DFT results

[SCAN] AgTe (space group F-43m): density of states within about 0.2 eV of the Fermi energy = 0.858 states/eV per atom, Fermi velocity averaged over the Fermi surface = 5.683 10⁵ m/s
[PBE+U] EuAl2Si2 (space group P-3m1), +1.5% uniaxial strain along [0001] (remark: doubtful): density of states within about 0.2 eV of the Fermi energy = 0.184 states/eV per atom, spin polarisation near the Fermi level = 25.75 %
[optB86b-vdW] Ta (space group Im-3m): density of states within about 0.2 eV of the Fermi energy = 1.336 states/eV per atom, Fermi velocity averaged over the Fermi surface = 5.993 10⁵ m/s
[PBEsol] Cs3Rb (space group Fm-3m), -1% biaxial strain in the (111) plane: density of states within about 0.2 eV of the Fermi energy = 1.068 states/eV per atom, Fermi velocity averaged over the Fermi surface = 4.445 10⁵ m/s, elastic strain energy = 0.315 meV per atom, mean in-plane stress (negative in compression) = -0.055 GPa